1. gaseous Mo(CO)5(PMe3), name: pentacarbonyl(trimethylphosphine)molybdenum: ωB97M-V//ωB97X-D3(BJ) C 2p share of the extra electron's orbital in the fragmented anion 45 %, Mo 4d share of the extra electron's orbital in the fragmented anion 20 %, O 2p share of the extra electron's orbital in the fragmented anion 18 %, share of the extra electron's orbital in the fragmented anion that lies outside the free atoms' occupied shells 8 %, root-mean-square radius of the extra electron's orbital in the fragmented anion 2.3 Å